Calculated properties

r2SCAN+rVV10 gives Tl₂PdBr₆ in R3̄ an electric field gradient Vzz at the Br site of 52.54 10²¹ V/m², a ηQ(Br) of 0.00, a pure quadrupole resonance frequency of Br-79 of 196.1 MHz and a ⁷⁹Br NQCC of 392.1 MHz.

r2SCAN+rVV10 predicts that selenium dibromide in Fdd2 has an electric field gradient Vzz at the Br site of 70.71 10²¹ V/m², a ηQ(Br) of 0.37, a pure quadrupole resonance frequency of Br-79 of 269.7 MHz and a ⁷⁹Br NQCC of 527.8 MHz.

r2SCAN+rVV10 gives GeBrF₅ in C2/c an electric field gradient Vzz at the Br site of 179.40 10²¹ V/m², a ηQ(Br) of 0.01, a pure quadrupole resonance frequency of Br-79 of 669.57 MHz and a ⁷⁹Br NQCC of 1339.13 MHz.

r2SCAN+rVV10 predicts that diselenium dibromide in Pbcn has an electric field gradient Vzz at the Br site of 70.83 10²¹ V/m², a ηQ(Br) of 0.04, a pure quadrupole resonance frequency of Br-79 of 264.4 MHz and a ⁷⁹Br NQCC of 528.7 MHz.

DFT (r2SCAN) predicts that vacancy-ordered double perovskite cesium hexabromopalladate(IV) has an electric field gradient Vzz at the Br site of 56.70 10²¹ V/m², a ηQ(Br) of 0.00, a pure quadrupole resonance frequency of Br-79 of 211.6 MHz and a ⁷⁹Br NQCC of 423.2 MHz.

r2SCAN+rVV10 predicts that bromine nitrate in P2₁ has an electric field gradient Vzz at the Br site of 132.43 10²¹ V/m², a ηQ(Br) of 0.04, a pure quadrupole resonance frequency of Br-79 of 494.4 MHz and a ⁷⁹Br NQCC of 988.5 MHz.

r2SCAN+rVV10 predicts that CsAgPdBr₆ in F4̄3m has an electric field gradient Vzz at the Br site of 61.65 10²¹ V/m², a ηQ(Br) of 0.10, a pure quadrupole resonance frequency of Br-79 of 230.45 MHz and a ⁷⁹Br NQCC of 460.15 MHz.

r2SCAN+rVV10 gives YBr3Cl6 in R-3 an electric field gradient Vzz at the Br site of 129.16 10²¹ V/m², a ηQ(Br) of 0.03, a pure quadrupole resonance frequency of Br-79 of 482.1 MHz and a ⁷⁹Br NQCC of 964.1 MHz.